First-principles data

When the (010) surface plane of ordered Al₀.₇₅Ga₀.₂₅P (Cm) (5.8 Å slab) is calculated with DFT-PBEsol, the surface energy σ is 0.93 J/m2. We ran DFT-PBE on the (010) surface plane of alpha-SnS (4.0 Å slab) and found that its surface energy σ is 0.23 J/m2. We ran PET-OMat-S+D3(BJ) (machine-learned potential) on the (110) surface plane of Mg₂CdO₃ (I4/mmm) (6.7 Å slab) and found that its surface energy σ is 0.87 J/m2. When the (11-20) surface of In2AlSb3 (P3m1) (9.1 Å film) is calculated with DFT-PBEsol, the surface energy σ is 0.47 J/m2. We ran MACE-MPA-0 (machine-learned potential) on the (010) surface plane of Ge₂ScSbTe₅ (Cm) (5.9 Å slab) and found that its surface energy σ is 0.09 J/m2. We ran optB88-vdW on the (110) surface of YHg (Pm-3m) (13.0 Å film) (remark: doubtful: it includes the strain energy of another functional's geometry) and found that its surface energy σ is 1.04 J/m2. When the (100) surface of RuPd2NiGe2 (P4/nmm) (3.6 Å film) is calculated with DFT-PBE, the surface energy σ is 1.44 J/m2. When the (110) surface plane of KHg₂ (Imma) (8.6 Å slab) is calculated with DFT-PBEsol, the surface energy σ is 0.31 J/m2. When the (001) surface of B20 CoSi (P213) (8.8 Å film) is calculated with MACE-MPA-0 (machine-learned potential), the surface energy σ is 1.99 J/m2. When the (110) surface of Si2N2O (Cmc21) (4.7 Å film) is calculated with DFT-PBE (remark: doubtful: it includes the strain energy of another functional's geometry), the surface energy σ is 1.76 J/m2. When the (010) surface plane of ordered Ta₀.₅Nb₀.₅As₀.₅P₀.₅ (Imm2) (10.2 Å slab) is calculated with DFT-PBEsol, the surface energy σ is 2.79 J/m2. Measurements on Au (Fm-3m) find a mean surface energy of 1.37 J/m². When the (111) surface plane of body-centered cubic Au (17.8 Å slab) is calculated with DFT-PBEsol, the surface energy σ is 1.21 J/m2. When the (0001) surface plane of phenacite-type Ge₃N₄ (7.7 Å slab) is calculated with DFT-PBE (remark: doubtful: it includes the strain energy of another functional's geometry), the surface energy σ is 1.95 J/m2. We ran MACE-MPA-0 (machine-learned potential) on the (0001) surface plane of LuAl₃ (P6₃/mmc) (6.9 Å slab) and found that its surface energy σ is 1.11 J/m2. When the (010) surface of Mn2PAs (Pmc21) (5.9 Å film) is calculated with AM05 (remark: doubtful: it includes the strain energy of another functional's geometry), the surface energy σ is 2.31 J/m2. We ran DFT-PBEsol on the (010) surface plane of beta-Ga₂Se₃ (11.7 Å slab) and found that its surface energy σ is 0.41 J/m2.